Calculated properties

With DFT-r2SCAN, we obtain for InGa2AlAs4 [R3m, rhombohedral] a ΔHf of -0.5 eV atom⁻¹.
With PET-MAD-S 1.6 (machine-learned potential), we obtain for ordered YTe1.25Se0.75 [Fmm2, orthorhombic] a volume per atom of 27 Å³ per atom.
Calculations on spinel CdIn2O4 [Fd-3m] (-2.4% biaxial strain in the (111) plane) with MACE-MPA-0 (machine-learned potential) (remark: without LO-TO splitting) yield a highest-frequency Γ mode without LO–TO splitting of 594 cm^-1.
Calculations on YInCu2Te4 [P2/m, monoclinic] with PET-OMat-S (machine-learned potential) (remark: without LO-TO splitting) yield a highest-frequency Γ mode without LO–TO splitting of 165 cm^-1.
Calculations on WTe2O8 [P-3m1, trigonal] with rVV10 (remark: doubtful: the cell is unstable against strain in DFT) yield a second-order elastic constant C11 of 104.4 GPa, a second-order elastic constant C12 of 243.7 GPa, a second-order elastic constant C13 of 43.03 GPa, a second-order elastic constant C33 of 36.35 GPa and a second-order elastic constant C44 of 38.73 GPa.
With DFT (LDA), we obtain for TiRuRhMg [F-43m, cubic] a volume per atom of 14 Å³ per atom.
With DFT (LDA), we obtain for Rb2NaAgTiTe4 [C222] a volume per atom of 34 Å³ per atom.
Calculations on ordered Zr0.25Ti0.75S2 [R-3m, rhombohedral] (at 1.5 gigapascals) with DFT (LDA) yield a calculated VBM–CBM gap of 0.0 eV.
Calculations on HfZrPd4 [F-43m] with TM yield a ΔHf of -0.5 eV atom⁻¹.
Calculations on Ba2AlGa3Se8 [Pm] with DFT-r2SCAN yield a ΔHf of -1.3 eV atom⁻¹.
Calculations on ZrInSn [Cmcm, orthorhombic] with DFT-r2SCAN (remark: without LO-TO splitting) yield a highest-frequency Γ mode without LO–TO splitting of 210 cm^-1.
Calculations on V4Fe5CoAl2 [I4/mmm, tetragonal] with DFT-PBEsol yield a net magnetization of 0.2 μB per atom.
With DFT-r2SCAN, we obtain for L12 TiCo3 [Pm-3m, cubic] (-1.2% isotropic strain within the (110) plane) (remark: doubtful) an electronic density of states near the Fermi level (within about 0.2 eV) of 0.809 states/eV per atom, a mean Fermi velocity ⟨vF⟩ of 2.863 10⁵ m/s, a near-EF spin polarization of -92.11 %, a highest spin magnetic moment among all atomic sites of 1.314 Bohr magnetons, a strain energy of 4.081 meV/atom and an average in-plane stress (σxx + σyy)/2 (tensile > 0) of -4.854 GPa.
With MACE-MPA-0 (machine-learned potential), we obtain for PdAuIn2 [P-3m1, trigonal] a volume per atom of 22 Å³ per atom.
With DFT-PBEsol, we obtain for Au2InAlS2Se2 [P1, triclinic] a calculated lowest direct bandgap of 1.471 eV.
Calculations on Si2GeSn [Pmm2] with SOGGA11 yield a ΔHf of 0.1 eV atom⁻¹.